First-principles data

- amorphous InGaZnO$_{4}$ quenched at 3 K/ps, In atom (bonded to 6 O; 3.40 Å from the defect) at an O vacancy with one H 4.4 Å away (charge +1; as H on metal; the missing O was bonded to 2 Ga and 1 Zn; the metals nearest to the vacant site are Ga at 1.8 Å, Ga at 2.0 Å, Zn at 2.7 Å, Zn at 2.9 Å and Zn at 3.2 Å): r2SCAN (remark: such values missed their lab check, which had only other elements; a learned potential made the glass) C_Q (e²qQ/h) of ¹¹⁵In -136 MHz, asymmetry η$_{Q}$ of the quadrupole coupling tensor 0.72
- amorphous In-Zn oxide (In:Zn = 5:1), In atom (bonded to 5 O and 1 H; to 6 O without the defect; 2.05 Å from the defect) at an O vacancy holding one H (charge +1; as H on metal; the missing O was bonded to 3 In; nearest metals In at 2.0 Å, In at 2.0 Å, In at 2.2 Å, Zn at 3.3 Å and In at 3.6 Å): HSE06 on r2SCAN geometries (remark: such values missed their lab check, which had only other elements; a learned potential made the glass) C_Q (e²qQ/h) of ¹¹⁵In -150 MHz
- a-InGaZnO (In:Ga:Zn = 3:2:1), In atom (bonded to 6 O; 2.65 Å from the defect) at interstitial H (charge +1; as a hydroxyl; nearest metals Ga at 2.4 Å, Ga at 2.6 Å, Ga at 2.6 Å, In at 2.6 Å and In at 2.9 Å): HSE06 on r2SCAN geometries (remark: such values missed their lab check, which had only other elements; a learned potential made the glass) C_Q (e²qQ/h) of ¹¹⁵In 213 MHz
- In-Ga-O in the amorphous phase (In:Ga at. ratio 3:1), In atom (bonded to 7 O; to 6 O without the defect; 3.57 Å from the defect) at an O vacancy with one H 2.3 Å away (charge -1; as H on metal; the missing O was bonded to 3 In; the metals nearest to the vacant site are In at 1.3 Å, In at 2.0 Å, In at 2.5 Å, In at 3.7 Å and In at 3.8 Å): r2SCAN (remark: such values missed their lab check, which had only other elements; a learned potential made the glass; the structure isn't a minimum in HSE06; it may ionize in a larger cell; metals trap two of the electrons, and in HSE06 such forms are almost never as stable as charge +1) C_Q (e²qQ/h) of ¹¹⁵In 134 MHz, asymmetry η$_{Q}$ of the quadrupole coupling tensor 0.38
- amorphous In-Zn oxide (In:Zn = 2:1), In atom (neighbours O at 2.06, 2.07, 2.13, 2.17 and 2.30 Å; nearest metal In at 3.19 Å; 2.55 Å from the defect) at interstitial H (charge +1; as a hydroxyl; nearest metals In at 2.6 Å, In at 2.6 Å, In at 2.9 Å, In at 3.4 Å and In at 3.5 Å): r2SCAN (remark: such values missed their lab check, which had only other elements; a learned potential made the glass) C_Q (e²qQ/h) of ¹¹⁵In 285 MHz, asymmetry η$_{Q}$ of the quadrupole coupling tensor 0.66
- amorphous In2O3, In atom (bonded to 6 O; 3.37 Å from the defect) at interstitial H (charge +1; as a hydroxyl; nearest metals In at 2.5 Å, In at 2.6 Å, In at 2.6 Å, In at 3.0 Å and In at 3.4 Å): r2SCAN (remark: such values missed their lab check, which had only other elements; a learned potential made the glass; the sign means little, as η is near 1) C_Q (e²qQ/h) of ¹¹⁵In 125 MHz, asymmetry η$_{Q}$ of the quadrupole coupling tensor 0.95
- a-InGaZnO (In:Ga:Zn = 3:1:2), In atom (bonded to 6 O; 3.78 Å from the defect) at an O vacancy holding one H (charge +1; as H on metal; the missing O was bonded to 1 In and 2 Zn; nearest metals Zn at 1.9 Å, Zn at 2.0 Å, In at 2.1 Å, In at 3.3 Å and Ga at 3.4 Å): HSE06 on r2SCAN geometries (remark: such values missed their lab check, which had only other elements; a learned potential made the glass) C_Q (e²qQ/h) of ¹¹⁵In -269 MHz
- a-InGaZnO (In:Ga:Zn = 2:1:2), In atom (bonded to 5 O at 2.07 to 2.24 Å), non-defective cell, melt-quench realization 6: LAK on r2SCAN geometries (remark: such values missed their lab check, which had only other elements; a learned potential made the glass) C_Q (e²qQ/h) of ¹¹⁵In 250 MHz
- In-Zn-O in the amorphous phase (In:Zn at. ratio 1:2), In atom (bonded to 5 O and 1 H; to 6 O without the defect; 2.06 Å from the defect) at an O vacancy holding one H (charge -1; as H on metal; the missing O was bonded to 2 In and 2 Zn; nearest metals Zn at 1.9 Å, In at 2.1 Å, Zn at 2.4 Å, In at 2.5 Å and Zn at 2.9 Å): HSE06 on r2SCAN geometries (remark: such values missed their lab check, which had only other elements; a learned potential made the glass; it may ionize in a larger cell; metals trap two of the electrons, and in HSE06 such forms are almost never as stable as charge +1; includes a lasting rearrangement of the glass; the sign means little, as η is near 1) C_Q (e²qQ/h) of ¹¹⁵In 162 MHz
- In-Zn-O in the amorphous phase (In:Zn at. ratio 1:1), In atom (bonded to 5 O; 3.90 Å from the defect) at an O vacancy holding one H (charge +1; as H on metal; the missing O was bonded to 1 In and 3 Zn; nearest metals In at 1.8 Å, Zn at 2.1 Å, Zn at 2.3 Å, Zn at 3.1 Å and Zn at 3.3 Å): LAK on r2SCAN geometries (remark: such values missed their lab check, which had only other elements; a learned potential made the glass; includes a lasting rearrangement of the glass; the sign means little, as η is near 1) C_Q (e²qQ/h) of ¹¹⁵In -288 MHz
- a-InGaZnO (In:Ga:Zn = 3:1:1), In atom (bonded to 5 O at 2.01 to 2.20 Å), non-defective cell, melt-quench realization 5: r2SCAN with semicore states (remark: such values missed their lab check, which had only other elements; a learned potential made the glass) C_Q (e²qQ/h) of ¹¹⁵In -214 MHz
- In-Ga-O in the amorphous phase (In:Ga at. ratio 2:1), In atom (bonded to 6 O; 3.21 Å from the defect) at an O vacancy holding one H (charge -1; as H on metal; the missing O was bonded to 1 In and 2 Ga; nearest metals Ga at 1.7 Å, Ga at 1.9 Å, In at 1.9 Å, In at 3.2 Å and In at 3.3 Å): HSE06 on r2SCAN geometries (remark: such values missed their lab check, which had only other elements; a learned potential made the glass; it may ionize in a larger cell; metals trap two of the electrons, and in HSE06 such forms are almost never as stable as charge +1) C_Q (e²qQ/h) of ¹¹⁵In -205 MHz
- a-InGaZnO (In:Ga:Zn = 10:1:1), In atom (bonded to 6 O; 3.75 Å from the defect) at an O vacancy (charge +2; the missing O was bonded to 2 In and 1 Ga; nearest metals Ga at 1.3 Å, In at 2.4 Å, In at 2.5 Å, Zn at 2.9 Å and In at 3.3 Å): r2SCAN (remark: such values missed their lab check, which had only other elements; a learned potential made the glass; includes a lasting rearrangement of the glass; the sign means little, as η is near 1) C_Q (e²qQ/h) of ¹¹⁵In -219 MHz, asymmetry η$_{Q}$ of the quadrupole coupling tensor 0.90
- a-InGaZnO (In:Ga:Zn = 2:1:3), In atom (neighbours O at 2.15, 2.18, 2.20 and 2.21 Å; H at 1.74 Å; nearest metal Zn at 3.00 Å; 1.74 Å from the defect) at an O vacancy holding two H (charge 0; as two H on metals; the missing O was bonded to 4 In; nearest metals In at 2.2 Å, In at 2.3 Å, In at 2.4 Å, In at 2.8 Å and Zn at 3.0 Å): HSE06 on r2SCAN geometries (remark: such values missed their lab check, which had only other elements; a learned potential made the glass) C_Q (e²qQ/h) of ¹¹⁵In -294 MHz, asymmetry η$_{Q}$ of the quadrupole coupling tensor 0.82
- a-InGaZnO (In:Ga:Zn = 4:1:1), In atom (bonded to 6 O; 2.47 Å from the defect) at an O vacancy (charge +2; the missing O was bonded to 4 In; nearest metals In at 2.0 Å, In at 2.3 Å, In at 2.5 Å, In at 2.6 Å and In at 3.1 Å): LAK on r2SCAN geometries (remark: such values missed their lab check, which had only other elements; a learned potential made the glass; includes a lasting rearrangement of the glass) C_Q (e²qQ/h) of ¹¹⁵In 298 MHz
- In-Zn-O in the amorphous phase (In:Zn at. ratio 1:3), In atom (bonded to 5 O at 2.05 to 2.24 Å), non-defective cell, melt-quench realization 6: LAK on r2SCAN geometries (remark: such values missed their lab check, which had only other elements; a learned potential made the glass; the sign means little, as η is near 1) C_Q (e²qQ/h) of ¹¹⁵In 117 MHz
- amorphous In-Ga-Zn oxide (In:Ga:Zn = 4:2:3), In atom (bonded to 5 O; to 6 O without the defect; 2.45 Å from the defect) at an O vacancy (charge 0; the missing O was bonded to 1 In, 1 Ga and 1 Zn; nearest metals Ga at 1.7 Å, Zn at 1.9 Å, In at 2.4 Å, Zn at 3.0 Å and Zn at 3.5 Å): r2SCAN (remark: such values missed their lab check, which had only other elements; a learned potential made the glass) C_Q (e²qQ/h) of ¹¹⁵In -159 MHz, asymmetry η$_{Q}$ of the quadrupole coupling tensor 0.82
- a-InGaZnO (In:Ga:Zn = 5:1:6), In atom (bonded to 5 O at 2.05 to 2.31 Å), non-defective cell, melt-quench realization 5: r2SCAN with semicore states (remark: such values missed their lab check, which had only other elements; a learned potential made the glass) C_Q (e²qQ/h) of ¹¹⁵In -251 MHz
- amorphous In-Ga-Zn oxide (In:Ga:Zn = 2:1:1), In atom (bonded to 5 O and 1 H; to 6 O without the defect; 1.94 Å from the defect) at an O vacancy holding one H (charge +1; as H on metal; the missing O was bonded to 3 In; nearest metals In at 1.9 Å, In at 2.1 Å, In at 2.3 Å, In at 3.1 Å and Ga at 3.3 Å): HSE06 on r2SCAN geometries (remark: such values missed their lab check, which had only other elements; a learned potential made the glass) C_Q (e²qQ/h) of ¹¹⁵In -68 MHz
- a-InGaZnO (In:Ga:Zn = 2:3:1), In atom (bonded to 6 O at 2.14 to 2.56 Å), non-defective cell, melt-quench realization 5: r2SCAN with semicore states (remark: such values missed their lab check, which had only other elements; a learned potential made the glass) C_Q (e²qQ/h) of ¹¹⁵In 295 MHz
- In-Ga-O in the amorphous phase (In:Ga at. ratio 1:1), In atom (bonded to 6 O; 3.57 Å from the defect) at interstitial H (charge +1; as a hydroxyl; nearest metals Ga at 2.3 Å, Ga at 2.4 Å, Ga at 2.7 Å, Ga at 2.8 Å and In at 2.9 Å): r2SCAN (remark: such values missed their lab check, which had only other elements; a learned potential made the glass) C_Q (e²qQ/h) of ¹¹⁵In 138 MHz, asymmetry η$_{Q}$ of the quadrupole coupling tensor 0.62
- In-Ga-O in the amorphous phase (In:Ga at. ratio 1:5), In atom (bonded to 6 O; 3.71 Å from the defect) at an O vacancy (charge 0; the missing O was bonded to 3 Ga; nearest metals Ga at 1.4 Å, Ga at 1.6 Å, Ga at 2.8 Å, Ga at 3.2 Å and Ga at 3.4 Å): LAK on r2SCAN geometries (remark: such values missed their lab check, which had only other elements; a learned potential made the glass) C_Q (e²qQ/h) of ¹¹⁵In 108 MHz